trigonal NdPdCl [P-3m1], temperature: 300 by Boltzmann equation in r2SCAN+rVV10 → average κ_L at 300 K (BTE, r2SCAN) 1.55 W/(m K), κ_lat along the lowest-conductivity axis (T = 300 K, BTE, r²SCAN) 0.53 W/(m K), κ_L,max/κ_L,min (r2SCAN+vdW, 300 K) 3.86, mean relative phonon linewidth at 300 K (dispersion-corrected r2SCAN) 3.1 %, wave-like tunneling fraction of the lattice thermal conductivity at 300 K from the Boltzmann transport equation with r2SCAN 8.00 %
rhombohedral Bi10Se3 [R-3m] by Boltzmann equation in r2SCAN+rVV10 (remark: without scattering by electrons; metallic, and in good metals electrons carry most of the heat; the lattice part leaves out scattering by electrons, so may be too high) → average κ_L at 300 K (BTE, r2SCAN) 1.33 W/(m K)
tetragonal Bi2CdO2Se2 [P-4m2], temperature: 300 by Boltzmann equation in r2SCAN+rVV10 → average κ_L at 300 K (BTE, r2SCAN) 1.70 W/(m K), κ_lat along the lowest-conductivity axis (T = 300 K, BTE, r²SCAN) 0.62 W/(m K), r2SCAN Boltzmann-transport lattice thermal conductivity anisotropy (highest/lowest direction) at 300 K 3.63, average phonon linewidth-to-frequency ratio at 300 K from the Boltzmann transport equation with r2SCAN 4.55 %, wave-like tunneling fraction of the lattice thermal conductivity at 300 K from the Boltzmann transport equation with r2SCAN 10.07 %
tetragonal SnGe2O6 [P4_2/mnm], temperature: 300 by Boltzmann equation in r2SCAN → average κ_L at 300 K (BTE, r2SCAN) 24.42 W/(m K), κ_lat along the lowest-conductivity axis (T = 300 K, BTE, r²SCAN) 22.60 W/(m K), r2SCAN Boltzmann-transport lattice thermal conductivity anisotropy (highest/lowest direction) at 300 K 1.24, average phonon linewidth-to-frequency ratio at 300 K from the Boltzmann transport equation with r2SCAN 0.99 %, wave-like tunneling fraction of the lattice thermal conductivity at 300 K from the Boltzmann transport equation with r2SCAN 2.04 %
Cu2BeGeSe4 [I-4], temperature: 300 by Boltzmann equation in r2SCAN → average κ_L at 300 K (BTE, r2SCAN) 7.65 W/(m K), κ_lat along the lowest-conductivity axis (T = 300 K, BTE, r²SCAN) 7.62 W/(m K), r2SCAN Boltzmann-transport lattice thermal conductivity anisotropy (highest/lowest direction) at 300 K 1.01, average phonon linewidth-to-frequency ratio at 300 K from the Boltzmann transport equation with r2SCAN 1.60 %, wave-like tunneling fraction of the lattice thermal conductivity at 300 K from the Boltzmann transport equation with r2SCAN 1.40 %
stannite Cu2ZnSiTe4 [I-42m], temperature: 300 by Boltzmann equation in r2SCAN → average κ_L at 300 K (BTE, r2SCAN) 8.61 W/(m K), smallest principal value of the lattice thermal conductivity tensor at 300 K calculated with the r²SCAN functional 7.30 W/(m K), r2SCAN Boltzmann-transport lattice thermal conductivity anisotropy (highest/lowest direction) at 300 K 1.26, average phonon linewidth-to-frequency ratio at 300 K from the Boltzmann transport equation with r2SCAN 1.03 %, wave-like tunneling fraction of the lattice thermal conductivity at 300 K from the Boltzmann transport equation with r2SCAN 1.36 %
tetragonal CuZnBeInSe4 [I-4], temperature: 300, grain: 20 by Boltzmann equation in r2SCAN+rVV10 → average κ_L at 300 K (BTE, r2SCAN) 8.08 W/(m K), κ_lat along the lowest-conductivity axis (T = 300 K, BTE, r²SCAN) 7.45 W/(m K), r2SCAN Boltzmann-transport lattice thermal conductivity anisotropy (highest/lowest direction) at 300 K 1.13, average phonon linewidth-to-frequency ratio at 300 K from the Boltzmann transport equation with r2SCAN 1.06 %, wave-like tunneling fraction of the lattice thermal conductivity at 300 K from the Boltzmann transport equation with r2SCAN 1.12 %, r²SCAN+rVV10 κ_l,avg at T = 300 K and grain size d = 20 nm 1.83 W/(m K)
BiScTe3 [P2/m], temperature: 300 by Boltzmann equation in r2SCAN+rVV10 → average κ_L at 300 K (BTE, r2SCAN) 2.28 W/(m K), κ_lat along the lowest-conductivity axis (T = 300 K, BTE, r²SCAN) 0.81 W/(m K), r2SCAN Boltzmann-transport lattice thermal conductivity anisotropy (highest/lowest direction) at 300 K 3.81, average phonon linewidth-to-frequency ratio at 300 K from the Boltzmann transport equation with r2SCAN 2.03 %, wave-like tunneling fraction of the lattice thermal conductivity at 300 K from the Boltzmann transport equation with r2SCAN 3.78 %